Simulation summary

Within DFT-HSE06, the (101) surface of TaPt in P4/mmm (18.4 Å film) is found to have a calculated band gap of 0.00 eV. Experimentally, bulk TaPt (phase not stated) has a band gap of 0 eV (a metal, no gap).
trigonal RhLiS2 in No. 164 was studied in DFT-HSE06, where its unit-cell edge length a equals 3.543 angstrom, its cell parameter along the c axis equals 5.725 angstrom, its ρ_calc equals 4.643 g/cm³, its average nearest-neighbour interatomic distance equals 2.441 angstrom and its average distance d_avg from Li to the 8 nearest atoms equals 2.685 angstrom.
Within OFR2, antimony on the selenium site (next to 4 Hg) in tetragonal Hg2Mg3Se5 in No. 119 (1 in 25) (remark: doubtful: it includes the strain energy of another functional's geometry) is found to have a substitution energy of 1.45 eV.
CsCl-type AuTm in No. 221 was studied in DFT-HSE06, where its calculated band gap equals 0.00 eV.
Within DFT-PBEsol, the (11-20) facet of rhombohedral AlInO3 in No. 161 (10.3 Å film) is found to have a surface energy of 1.41 J m⁻².
orthorhombic Zn2MgCaSe4 in No. 38 was studied in DFT-HSE06, where its volume per atom equals 28.1 Å³ per atom.
Vanadium on the tungsten site in hexagonal WTaS4 in No. 187 (1 in 4) was studied in vdW-DF-cx, where its DOS within ~0.4 eV of EF equals 0.463 states/eV per atom.
Within r2SCAN+rVV10, orthorhombic Co2Sc7S2 in No. 44 is found to have a DOS within ~0.4 eV of EF of 0.725 states/eV per atom.